[SevenNet-0 (machine-learned potential)] MoTiC2 in R3m (remark: without LO-TO splitting): ω_max(Γ) = 673 cm⁻¹
[PET-OMat-S (machine-learned potential)] Re4S4Te3Se in R3m, (0001) biaxial strain, ε = +1% (remark: without LO-TO splitting): ω_max(Γ) = 435 cm⁻¹
[r²SCAN] CaAl2C2 in P-3m1 (remark: without LO-TO splitting): ω_max(Γ) = 598 cm⁻¹
[GGA-PBEsol] Rb2LiAlF6 in P-3m1 (remark: without LO-TO splitting): ω_max(Γ) = 686 cm⁻¹
[PET-OMAD-S (machine-learned potential)] CuCa2Si in Amm2 (remark: without LO-TO splitting): ω_max(Γ) = 351 cm⁻¹
[PET-MAD-S 1.6 (machine-learned potential)] GaZn2Ag in R3m, shear strain of +3.38% between the [1-100] and [11-20] directions (remark: without LO-TO splitting): ω_max(Γ) = 210 cm⁻¹
[MACE-MPA-0 (machine-learned potential)] ZnHg2SSe2 in Imm2, in the unit cell of Cd2ZnSSe2 (remark: without LO-TO splitting): ω_max(Γ) = 242 cm⁻¹
[GGA-PBEsol] Be2SnGeBi2As2 in C2 (remark: without LO-TO splitting): ω_max(Γ) = 492 cm⁻¹
[PET-MAD-S 1.6 (machine-learned potential)] K2ZnMgF6 in Fm-3m (remark: without LO-TO splitting): ω_max(Γ) = 536 cm⁻¹
[rVV10] AlSiTe3 in P-31m, on the lattice of InSiTe3 (remark: without LO-TO splitting): ω_max(Γ) = 465 cm⁻¹
[PBEsol+D3(BJ)] β1-AlCu3 in Fm-3m, (111) biaxial strain, ε = +2% (remark: without LO-TO splitting): ω_max(Γ) = 325 cm⁻¹
[r²SCAN] AlInPAs in P3m1 (remark: without LO-TO splitting): ω_max(Γ) = 413 cm⁻¹
[GGA-PBEsol] AlAuScLi in F-43m (remark: without LO-TO splitting): ω_max(Γ) = 380 cm⁻¹
[PET-OMAD-S (machine-learned potential)] In3Al4Sb7 in R3m (remark: without LO-TO splitting): ω_max(Γ) = 314 cm⁻¹
[HSE] In2AlYN4 in P-42m (remark: without LO-TO splitting): ω_max(Γ) = 655 cm⁻¹
[r²SCAN] CsKYInCl6 in R3 (remark: without LO-TO splitting): ω_max(Γ) = 266 cm⁻¹
[HSE06+D3] ScHBrI in P63mc (remark: without LO-TO splitting): ω_max(Γ) = 942 cm⁻¹
[HISS] PbSc in Cmcm (remark: without LO-TO splitting): ω_max(Γ) = 214 cm⁻¹
[HSE06+D3] 1T-HfSe2, shear strain of +1.5% between the [1-100] and [0001] directions (remark: without LO-TO splitting): ω_max(Γ) = 228 cm⁻¹
[PET-OMat-S (machine-learned potential)] Ge3S2BrCl in Cm (remark: without LO-TO splitting): ω_max(Γ) = 299 cm⁻¹
[PET-OMat-S (machine-learned potential)] Al6Ga3ZrHf2 in Fmmm, at a pressure of 6 GPa (remark: without LO-TO splitting): ω_max(Γ) = 349 cm⁻¹
[r²SCAN] ordered ZnS0.2Te0.8 in I-4m2 (remark: without LO-TO splitting): ω_max(Γ) = 266 cm⁻¹
[PET-OMAD-S (machine-learned potential)] Au2CdPbS2Se2 in Fmm2, on the lattice of Ag2CdPbS2Se2 (remark: without LO-TO splitting): ω_max(Γ) = 289 cm⁻¹
[HSE] Hf2WGa3 in R-3m (remark: without LO-TO splitting): ω_max(Γ) = 323 cm⁻¹